First-principles data

Task: estimate the HSE06 result for Pb2HfTiO6 (P4/mmm).
Answer: calculated smallest direct gap 2.880 eV

Task: estimate the PET-OMat-S (machine-learned potential) result for simple cubic Ge (Pm-3m).
Answer: elastic constant C11 175.2 GPa, elastic constant C12 30.40 GPa and elastic constant C44 -2.37 GPa

Task: estimate the PBE result for Pb2FeTaO6 (Pmm2) (remark: not the ground state).
Answer: longest distance from Pb to its first shell of neighbours 2.835 Å

Q: What does LDA give for SnPbSi (C2/m, No. 12)?
A: The volume is 26 Å³ per atom.

Task: estimate the PBE0@PBE result for SnGe₂SiO₈ (Pmmm, No. 47) (+1.5% biaxial strain in the (001) plane).
Answer: calculated band gap 3.5 eV

Task: estimate the rSCAN result for Ho₂O₂S (P3̄m1, No. 164).
Answer: largest spin moment on one atom 3.908 μB
In the lab, it shows an ordered moment of 7.9 μB (for Ho, 1.5 K).

Task: estimate the MACE-MPA-0 (machine-learned potential) result for BiTiO₃ (R3m, No. 160) (remark: without LO-TO splitting).
Answer: top optical phonon 454 cm⁻¹

Task: estimate the rVV10 result for hexagonal GeSb4Te7 (P-3m1) (+2% biaxial strain in the (0001) plane, other dimensions held) (remark: doubtful: the gap is so narrow that the bands may be crossed or inverted).
Answer: calculated smallest direct gap 0.143 eV

Task: estimate the PET-OMat-S (machine-learned potential) result for Sr₂GaTaO₆ (I4/m, No. 87) (-3% uniaxial strain along [001]).
Answer: energy relative to the unstrained cell 7.269 meV/atom and uniaxial stress, positive in tension -6.366 GPa

Q: What does WC give for CoPt₂Cu (I4̄m2, No. 119) (remark: doubtful: it includes the strain energy of another functional's geometry)?
A: The energy of formation is 0.0 eV per atom.

Task: estimate the PBE result for SrAgSeCl (P4/nmm, No. 129).
Answer: hole mass (harmonic mean over directions) 0.656 m_e, shear modulus (Hill average) 15.54 GPa, Young's modulus (Hill average) 41.08 GPa, elastic constant C11 68.54 GPa and elastic constant C12 22.96 GPa

Task: estimate the PET-OMat-S (machine-learned potential) result for Sc₂MnFeO₆ (Fm3̄m, No. 225).
Answer: lowest optical phonon at the zone centre (negative if imaginary) -367.6 cm⁻¹

Q: What does PBE give for In₅PAs₂Sb₂ (R3m, No. 160)?
A: The volume is 32 Å³ per atom.

Q: What does PBEsol give for Hf₂GeSiO₈ (Cmmm, No. 65) (remark: without LO-TO splitting)?
A: The top optical phonon is 827 cm⁻¹.

Task: estimate the HSE06 result for NaScHfTiO₆ (F4̄3m, No. 216).
Answer: calculated smallest direct gap 2.448 eV

Task: estimate the PBEsol result for NiPd (Pm3̄m, No. 221) (at 1.5 GPa).
Answer: volume 13 Å³ per atom

Q: What does WC give for Hf₃CN₂ (Immm, No. 71)?
A: The density of states within about 0.2 eV of the Fermi level is 0.255 states/eV per atom.

Q: What does HSE06@PBE give for LaH2F (P6/mmm) (-2% uniaxial strain along [11-20])?
A: The calculated smallest direct gap is 3.196 eV.

Q: What does PBE+D3(BJ) give for MoCrO6 (Pm)?
A: The calculated band gap is 2.0 eV.

Task: estimate the optB88-vdW result for Ni8SiGe3 (P-6m2) (remark: doubtful: it includes the strain energy of another functional's geometry).
Answer: energy of formation -0.3 eV per atom

Q: What does PBEsol give for Fe2Co3Ni3 (P4mm) (+1% uniaxial strain along [001])?
A: The volume is 11 Å³ per atom.

Q: What does PBE+D3(BJ) give for AlBN2 (P-3m1)?
A: The lattice constant a is 2.868 Å, the density is 2.233 g/cm³ and the mean distance to the nearest neighbour is 1.656 Å.

Task: estimate the WC result for ErS (Fm-3m) (+2.4% uniaxial strain along [001]) (remark: not the ground state).
Answer: calculated band gap 0.0 eV

Task: estimate the PBE result for Cd₅S₃SeTe (Imm2, No. 44) (at 4 GPa).
Answer: calculated smallest direct gap 0.605 eV